First-principles data

Within PBE, In1 N8 Sc1 Y6 (P2/m) is found to have an effective mass of electrons of 0.24 mₑ. Within PBE, a 2D sheet of Se3 Te1 W2 (+1.6% biaxial strain in its plane) is found to have an effective mass of electrons of 0.33 mₑ. La2TaNbO8 (P2) (on the lattice of Lu2TaNbO8) was studied in LAK, where its effective mass of electrons equals 2.39 mₑ. Cd1 Hg2 S5 Zn2 (Imm2) (-1.5% biaxial strain in the (010) plane) was studied in PBE+D3(BJ), where its effective mass of electrons equals 0.09 mₑ. O4 Se1 Te1 Y4 (C2/m) was studied in PBEsol, where its effective mass of electrons equals 2.49 mₑ. Within revPBE, Nb1 Se4 Tl3 (I-43m) is found to have an effective mass of electrons of 1.28 mₑ. Within mBJ, Ge1 O6 Pb2 (C2) is found to have an effective mass of electrons of 0.32 mₑ. Within PBE+D3(BJ), Mo1 Se3 Te1 W1 (P3m1) (-2.4% biaxial strain in the (0001) plane) is found to have an effective mass of electrons of 0.47 mₑ. rhombohedral Al4C3 (+2.4% biaxial strain in the (11-20) plane) was studied in WC (remark: doubtful), where its effective mass of electrons equals 0.35 mₑ. Within AM05, Hf1 O4 Si1 (Ima2) (+1% uniaxial strain along [100], other dimensions held) is found to have an effective mass of electrons of 2.15 mₑ. Within r2SCAN, Al2 Ba1 O6 Sn1 (R32) is found to have an effective mass of electrons of 0.28 mₑ. C4 Hf1 Si3 (P-4m2) was studied in PBEsol, where its effective mass of electrons equals 0.37 mₑ. Mg1 O4 Sn2 Zn1 (Imm2) (at 3 GPa) was studied in rev-vdW-DF2, where its effective mass of electrons equals 0.26 mₑ. Au6 Cs4 S5 (P31m) was studied in PBEsol, where its effective mass of electrons equals 0.67 mₑ. Ge2 Hf1 O8 Ti1 (C2/m) (-2% biaxial strain in the (010) plane) was studied in r2SCAN, where its effective mass of electrons equals 0.56 mₑ. Bi2 Ge1 I2 Sb2 (R-3m) was studied in r²SCAN+rVV10 (remark: doubtful: the gap is so narrow that the bands may be inverted), where its effective mass of electrons equals 0.06 mₑ. Within revTPSS, Cd3 O8 Sc2 Sn1 (Cm) (+2% uniaxial strain along [001]) is found to have an effective mass of electrons of 0.29 mₑ. Al1 Ga2 N4 Sc1 (Cm) was studied in PBE (remark: doubtful), where its effective mass of electrons equals 0.45 mₑ. rocksalt NaI was studied in r2SCAN, where its effective mass of electrons equals 0.28 mₑ. Within GLLB-SC, Cd3 Se4 Zn1 (Cm) (-1% biaxial strain in the (010) plane) is found to have an effective mass of electrons of 0.11 mₑ. Mo1 S1 Se1 (P-6m2) (-1.5% uniaxial strain along [11-20]) was studied in PBE (remark: doubtful), where its effective mass of electrons equals 0.54 mₑ. Rb2CaH4 (I4/mmm) (-3% biaxial strain in the (110) plane) was studied in r2SCAN, where its effective mass of electrons equals 0.77 mₑ. InAlZnO4 (R3m) was studied in LDA, where its effective mass of electrons equals 0.25 mₑ. Cr1 Mo1 O6 (Amm2) (+3.6% biaxial strain in the (001) plane) was studied in PBEsol (remark: doubtful), where its effective mass of electrons equals 1.70 mₑ. Within PBEsol+U, Hf1 O8 Ti1 Zr2 (P2) (+1.5% shear strain between [010] and [001]) is found to have an effective mass of electrons of 0.81 mₑ. Cd2 Hg1 S3 (P3m1) (+2% biaxial strain in the (0001) plane) was studied in PBEsol, where its effective mass of electrons equals 0.05 mₑ. Mo3 S3 Te5 W1 (Pm) (at 1 GPa) was studied in vdW-DF, where its effective mass of electrons equals 0.77 mₑ. Within r2SCAN, O9 Sn1 Sr3 Zr2 (P4/mmm) is found to have an effective mass of electrons of 0.44 mₑ. Within r2SCAN, As1 Nb1 O6 Pb1 (P312) (remark: doubtful) is found to have an effective mass of electrons of 0.76 mₑ. Within PBEsol, β-Ge3N4 (+1.5% biaxial strain in the (0001) plane, other dimensions held) is found to have an effective mass of electrons of 0.22 mₑ. Within LDA, Hf1 S4 Tl2 Zn1 (C2/m) is found to have an effective mass of electrons of 0.68 mₑ. Within r2SCAN, Se1 Te1 Zn2 (P3m1) (-3.6% uniaxial strain along [0001], other dimensions held) is found to have an effective mass of electrons of 0.15 mₑ.